{"compound": "CaRh3SnGe", "space_group": "P-6m2", "method": "r2SCAN", "remark": "doubtful", "average DOS within approximately ±0.2 eV of the Fermi level [states/eV per atom]": 0.314}
{"compound": "V2MoFe", "space_group": "Fm-3m", "system": "on the lattice of V2CrFe", "method": "r2SCAN", "average DOS within approximately ±0.2 eV of the Fermi level [states/eV per atom]": 0.368, "largest local magnetic moment (spin contribution) [μ_B]": 0.000}
{"compound": "V", "space_group": "Fd-3m", "method": "r2SCAN", "average DOS within approximately ±0.2 eV of the Fermi level [states/eV per atom]": 1.404, "Drude plasma energy ħω_p averaged over directions [eV]": 3.487, "directionally averaged resistivity–mean free path product [10⁻¹⁶ Ω m²]": 9.967, "observed": "V (Im-3m): plasma energy = 4.92 eV (from infrared Drude fit, optical)"}
{"compound": "PtHg2Zn3", "space_group": "P4/mmm", "method": "r2SCAN+SOC", "average DOS within approximately ±0.2 eV of the Fermi level [states/eV per atom]": 0.281}
{"compound": "SnCoGe", "space_group": "F-43m", "method": "HISS", "average DOS within approximately ±0.2 eV of the Fermi level [states/eV per atom]": 0.390, "mean Fermi velocity ⟨v_F⟩ [10⁵ m/s]": 7.992}
{"compound": "CuTiGe", "space_group": "I4/mmm", "method": "PBEsol", "average DOS within approximately ±0.2 eV of the Fermi level [states/eV per atom]": 0.367, "isotropic shear modulus μ (Hill approximation) [GPa]": 82.20, "Young's modulus (Voigt–Reuss–Hill average) [GPa]": 208.4, "elastic stiffness coefficient c11 [GPa]": 235.3, "elastic stiffness coefficient c12 [GPa]": 120.9, "elastic stiffness coefficient c13 [GPa]": 86.54}
{"compound": "Zr4GaC2P", "space_group": "P-6m2", "method": "PBEsol", "average DOS within approximately ±0.2 eV of the Fermi level [states/eV per atom]": 0.426, "isotropic shear modulus μ (Hill approximation) [GPa]": 98.12, "Young's modulus (Voigt–Reuss–Hill average) [GPa]": 242.8, "elastic stiffness coefficient c11 [GPa]": 278.4, "elastic stiffness coefficient c12 [GPa]": 87.53, "elastic stiffness coefficient c13 [GPa]": 98.80}
{"compound": "NbPt", "space_group": "P2/m", "method": "LDA", "average DOS within approximately ±0.2 eV of the Fermi level [states/eV per atom]": 0.561}
{"compound": "ordered LaIn0.5Ga1.5Al2", "space_group": "Amm2", "system": "+0.8% uniaxial strain along [001]", "method": "PBEsol", "average DOS within approximately ±0.2 eV of the Fermi level [states/eV per atom]": 0.506, "strain energy E_s [meV per atom]": 0.322, "applied uniaxial stress (σ > 0 for tension) [GPa]": 0.423}
{"compound": "TaRh2", "space_group": "Cmcm", "system": "-1.2% biaxial strain in the (010) plane", "method": "PBEsol", "average DOS within approximately ±0.2 eV of the Fermi level [states/eV per atom]": 0.659, "strain energy E_s [meV per atom]": 5.359, "mean biaxial stress (tension positive) [GPa]": -4.896}
{"compound": "PtPd2Au", "space_group": "P4/mmm", "method": "HSEsol", "average DOS within approximately ±0.2 eV of the Fermi level [states/eV per atom]": 0.694, "mean Fermi velocity ⟨v_F⟩ [10⁵ m/s]": 5.043}
{"compound": "ScMoV4", "space_group": "F-43m", "system": "on the lattice of ScMoCr4", "method": "r2SCAN", "average DOS within approximately ±0.2 eV of the Fermi level [states/eV per atom]": 1.653}
{"compound": "V3PtN", "space_group": "Pm-3m", "method": "HSE06", "average DOS within approximately ±0.2 eV of the Fermi level [states/eV per atom]": 0.662}
{"compound": "TiRuW2N4", "space_group": "Pmm2", "system": "on the lattice of TiNbW2N4", "method": "r2SCAN", "average DOS within approximately ±0.2 eV of the Fermi level [states/eV per atom]": 0.494}
{"compound": "TaNi2", "space_group": "P6/mmm", "method": "r2SCAN", "average DOS within approximately ±0.2 eV of the Fermi level [states/eV per atom]": 1.202, "mean Fermi velocity ⟨v_F⟩ [10⁵ m/s]": 3.635}
{"compound": "La2Rh", "space_group": "R-3m", "method": "r2SCAN", "remark": "doubtful: it relaxed to a cell whose proportions differ from the given one's by over 8%", "average DOS within approximately ±0.2 eV of the Fermi level [states/eV per atom]": 1.044, "mean Fermi velocity ⟨v_F⟩ [10⁵ m/s]": 3.500}
{"compound": "TaSi4C5", "space_group": "P3m1", "method": "LDA", "average DOS within approximately ±0.2 eV of the Fermi level [states/eV per atom]": 0.286}
{"compound": "CuSnBi", "space_group": "P63mc", "method": "LAK", "remark": "doubtful: it relaxed to a cell whose proportions differ from the given one's by over 8%", "average DOS within approximately ±0.2 eV of the Fermi level [states/eV per atom]": 0.354}
{"compound": "CaLaAu4", "space_group": "Imm2", "method": "HSE06", "average DOS within approximately ±0.2 eV of the Fermi level [states/eV per atom]": 0.498}
{"compound": "Ge3C", "space_group": "P3m1", "system": "-0.8% biaxial strain in the (10-10) plane", "method": "PBEsol", "average DOS within approximately ±0.2 eV of the Fermi level [states/eV per atom]": 0.206, "mean Fermi velocity ⟨v_F⟩ [10⁵ m/s]": 4.561, "Drude plasma energy ħω_p averaged over directions [eV]": 3.459, "directionally averaged resistivity–mean free path product [10⁻¹⁶ Ω m²]": 24.88, "strain energy E_s [meV per atom]": 1.317, "mean biaxial stress (tension positive) [GPa]": -1.611}
{"compound": "TiRuRhGe", "space_group": "F-43m", "method": "PBEsol", "average DOS within approximately ±0.2 eV of the Fermi level [states/eV per atom]": 1.264, "mean Fermi velocity ⟨v_F⟩ [10⁵ m/s]": 1.850}
{"compound": "TiNbPt6", "space_group": "P4/mmm", "system": "on the lattice of TiNbRu6", "method": "LDA", "average DOS within approximately ±0.2 eV of the Fermi level [states/eV per atom]": 1.027}
{"compound": "ScHfSnN", "space_group": "P63mc", "method": "PBEsol", "average DOS within approximately ±0.2 eV of the Fermi level [states/eV per atom]": 0.393, "isotropic shear modulus μ (Hill approximation) [GPa]": 84.51, "Young's modulus (Voigt–Reuss–Hill average) [GPa]": 210.8, "elastic stiffness coefficient c11 [GPa]": 243.1, "elastic stiffness coefficient c12 [GPa]": 68.05, "elastic stiffness coefficient c13 [GPa]": 97.56}
{"compound": "LuCo4Au", "space_group": "F-43m", "method": "vdW-DF", "remark": "doubtful", "average DOS within approximately ±0.2 eV of the Fermi level [states/eV per atom]": 1.334}
{"compound": "Rh2Ge", "space_group": "P-62m", "system": "on the lattice of Pd2Ge", "method": "optB88-vdW", "average DOS within approximately ±0.2 eV of the Fermi level [states/eV per atom]": 1.161}
{"compound": "TiNbVBi", "space_group": "I4/mmm", "system": "-1% biaxial strain in the (100) plane", "method": "LDA", "average DOS within approximately ±0.2 eV of the Fermi level [states/eV per atom]": 0.822}
{"compound": "Ni2In-type Mg2Si", "method": "r2SCAN", "average DOS within approximately ±0.2 eV of the Fermi level [states/eV per atom]": 0.376, "Drude plasma energy ħω_p averaged over directions [eV]": 7.695, "in-plane Drude plasma frequency [eV]": 8.427, "Drude plasma energy ħω_p along the c axis [eV]": 5.967, "directionally averaged resistivity–mean free path product [10⁻¹⁶ Ω m²]": 9.813, "basal-plane ρλ [10⁻¹⁶ Ω m²]": 8.662}
{"compound": "hR24-WB3", "method": "HSE03", "average DOS within approximately ±0.2 eV of the Fermi level [states/eV per atom]": 0.091}
{"compound": "WNbC2", "space_group": "Amm2", "system": "on the lattice of WMoC2", "method": "PBEsol", "average DOS within approximately ±0.2 eV of the Fermi level [states/eV per atom]": 0.571}
{"compound": "Y2Ru2Ga", "space_group": "Immm", "method": "HSE06", "average DOS within approximately ±0.2 eV of the Fermi level [states/eV per atom]": 0.445}
{"compound": "MgSc2Pd3", "space_group": "P4/mmm", "system": "+3.6% uniaxial strain along [110], other dimensions held", "method": "r2SCAN", "remark": "doubtful", "average DOS within approximately ±0.2 eV of the Fermi level [states/eV per atom]": 0.471}
{"compound": "NbW3", "space_group": "P42/mmc", "method": "LDA", "average DOS within approximately ±0.2 eV of the Fermi level [states/eV per atom]": 0.675}